When F substituting for O (F$_\text{O}$) (site 8 of 10) in Ta$_{3}$NbO$_{10}$ (Pm) (with 5% fluorine) is calculated with LDA (remark: doubtful), the net magnetic moment of the simulation cell (spin only) is 0.296 μ_B and the largest on-site spin moment is 0.046 μ_B.
We ran PBE on the (001) surface of rock-salt RbBr (Fm-3m) (10.2 Å film) and found that its electron affinity (EA) is 1.62 eV.
We ran PBE+D3(BJ) on a two-dimensional structure of VAsBr (P3m1) (2-layer slab) and found that its magnetic moment per atom is 0.19 Bohr magnetons per atom.
We ran AM05 on Mo substituting for W (Mo$_\text{W}$) in delta-WC (with 25% molybdenum) and found that its DOS within ~0.4 eV of E$_{F}$ is 0.174 states/eV per atom.
When a neutral Ga vacancy (3-fold site) in Ga3AsN2 (Cmc21) (36-atom cell, from the pure elements) is calculated with r²SCAN+D3(BJ), the ΔE$_{f}$ is 5.14 eV.
When a two-dimensional structure of AgNO$_{2}$ (Imm2) (5-layer slab) is calculated with PBE+D3(BJ), the calculated energy band gap is 0.95 eV.
When Mn substituting for Mo (Mn$_\text{Mo}$) in cubic Mo$_{4}$GaS$_{8}$ (1 out of 8) is calculated with PBE, the net magnetic moment of the simulation cell (spin only) is 0.934 μ_B and the largest on-site spin moment is 0.162 μ_B.
When InGa$_{2}$P$_{3}$ (Cmc2$_{1}$) is calculated with PET-OMAD-S (machine-learned potential), the mixing energy relative to GaP and InP in the P63mc structure is 4.032 meV atom⁻¹.
When As substituting for Se in MoSeTe (P-6m2) (25% As) is calculated with HSE06 (remark: doubtful), the net magnetic moment of the simulation cell (spin only) is 0.120 μ_B and the largest on-site spin moment is 0.142 μ_B.
When In$_{2}$Al$_{2}$PAs$_{3}$ (Amm2) is calculated with MACE-MPA-0 (machine-learned potential), the Voigt–Reuss–Hill shear modulus is 27.24 GPa and the E$_{Hill}$ is 72.04 GPa.
When P substituting for Te (site 2 of 2) in Mo2SSe2Te (P3m1) (1 in 6) is calculated with LDA (remark: doubtful: it includes the strain energy of another functional's geometry), the substitution energy E$_{sub}$ is -0.08 eV.
We ran PBE+D3(BJ) on Se substituting for Cl in CdCl2-type NiCl2 (R-3m) (under -4.5% of biaxial strain in the (0001) plane, 4.17% Se) and found that its net magnetic moment of the simulation cell (spin only) is 23 μ_B and its largest on-site spin moment is 1.421 μ_B.
When a neutral N vacancy defect (Vac$_\text{N}$) in rock-salt ZrN (Fm$\bar{3}$m) (nitrogen-rich, 32 atoms/cell) is calculated with PET-OMAD-S (machine-learned potential), the ΔE$_{f}$ is 3.21 eV.
We ran r²SCAN+D3(BJ) on Cd$_{3}$Zn$_{2}$S$_{3}$Se$_{2}$ (R3m) (remark: doubtful: it includes the strain energy of another functional's geometry) and found that its E$_{form}$ is -0.82 eV per atom.
When ScNi$_{2}$Si$_{2}$(1 0 0) surface (I4/mmm) (3.8 Å thick film) is calculated with PET-OMat-S (machine-learned potential), the surface energy σ is 1.72 J/m2.
When a neutral Nb vacancy defect (Vac$_\text{Nb}$) (site 1 of 2) in Ti$_{4}$Nb$_{3}$Al$_{9}$ (P4/mmm) (supercell size: 32 atoms, reference: pure elements) is calculated with MS2 (remark: doubtful: it includes the strain energy of another functional's geometry), the ΔE$_{f}$ is 1.84 eV.
When V substituting for W (next to 3 S and 3 Se) in WSeS (P-6m2) (25% V) is calculated with PBE+D3(BJ) (remark: doubtful: the moment doesn't fit the electron count, so bands are partly filled on this k-mesh), the calculated energy gap between occupied and unoccupied states is 0.000 eV.
When a neutral Sc vacancy defect (Vac$_\text{Sc}$) (site 2 of 3) in Sc$_{5}$InN$_{6}$ (P2/m) (24-atom simulation cell) is calculated with PBEsol (remark: doubtful), the net magnetic moment of the simulation cell (spin only) is 0.233 μ_B and the largest on-site spin moment is 0.056 μ_B.
We ran r2SCAN on RbCdBr$_{3}$ (Pm$\bar{3}$m) and found that its longitudinal wave speed c$_{L}$ in a polycrystal is 3.298 km/s, its aggregate shear-wave velocity V$_{S}$ is 1.750 km/s and its θ$_{D}$^el is 180.8 K.
When NiPdGe$_{2}$(1 0 0) surface (Pmn2$_{1}$) (5.3 Å thick film) is calculated with r2SCAN, the mean nearest-neighbor separation is 2.357 Å, the vertical distance between the film's topmost and bottommost nuclei is 3.542 Å and the shortest interatomic distance is 2.303 Å.
We ran PBEsol on Sn substituting for In (Sn$_\text{In}$) (site 1 of 2) in InGa$_{2}$N$_{3}$ (P3m1) (1 out of 6) and found that its substitution energy E$_{sub}$ is 0.26 eV.
We ran PBEsol on Cd$_{3}$ZnS$_{2}$Te$_{2}$ (Cmm2) and found that its directionally averaged hole effective mass (harmonic mean) is 0.177 m_e, its Voigt–Reuss–Hill shear modulus is 17.38 GPa, its E$_{Hill}$ is 46.95 GPa, its maximum zone-centre vibrational frequency of the computational cell is 258.8 cm-1, its Hill-averaged Poisson ratio is 0.350 and its longitudinal wave speed c$_{L}$ in a polycrystal is 3.726 km/s.
When V$_{3}$MoO$_{8}$ (Immm) is calculated with PBEsol, the DOS within ~0.4 eV of E$_{F}$ is 0.560 states/eV per atom, the electron spin polarization in an energy window around E$_{F}$ is 40.14 % and the largest on-site spin moment is 1.186 μ_B.
When neutral Sb on the Ge site (Sb$_\text{Ge}$) in GeSb$_{2}$Se$_{4}$ (R3m) (supercell size: 28 atoms, reference: pure elements) is calculated with rev-vdW-DF2, the ΔE$_{f}$ is 0.28 eV.
We ran PBEsol on NaBi$_{3}$(0001) surface (P6$_{3}$/mmc) (5.6 Å thick film) and found that its E$_{vac}$ − E$_{F}$ is 3.63 eV.
We ran PBEsol on S substituting for Cl (S$_\text{Cl}$) in YOCl (P4/nmm) (-1.5% (001) epitaxial strain, dopant fraction 1/8) and found that its a-axis lattice constant is 3.806 Å, its c-axis lattice parameter is 6.768 Å, its avg. dopant–NN distance (18 neighbors) is 3.266 Å and its ΔV/V (per-atom volumes) is 0.610 %.
When neutral interstitial F (F$_\text{i}$) in KAuF$_{4}$ (I4/mcm) (supercell size: 24 atoms, reference: pure elements) is calculated with SevenNet-l3i5 (machine-learned potential), the ΔE$_{f}$ is -0.15 eV.
We ran MACE-MPA-0 (machine-learned potential) on In$_{2}$AsSb(11$\bar{2}$0) surface (R$\bar{3}$m) (6.2 Å thick film) and found that its surface energy σ is 0.39 J/m2.
We ran PBE on the (11-20) surface of Al2O3 (R-3) (4.8 Å film) and found that its electron affinity (EA) is 3.51 eV. Measurements on Al2O3 (amorphous) find an electron affinity of 3 eV.
We ran SCAN on Ta$_{5}$NbN$_{3}$ (Cm) (remark: doubtful: it includes the strain energy of another functional's geometry) and found that its mixing energy relative to Nb$_{2}$N and Ta$_{2}$N in the P$\bar{3}$1m structure is -2.306 meV atom⁻¹.
When MgLaHg$_{2}$ (Fm$\bar{3}$m) is calculated with PBE, the volume is 25.8 Å3/atom.
We ran BLYP on a neutral Zn vacancy defect (Vac$_\text{Zn}$) (site 2 of 5) in MgZn$_{5}$O$_{6}$ (Cm) (36-atom simulation cell) (remark: doubtful: the moment doesn't fit the electron count, so bands are partly filled on this k-mesh) and found that its net magnetic moment of the simulation cell (spin only) is 1.719 μ_B and its largest on-site spin moment is 0.214 μ_B.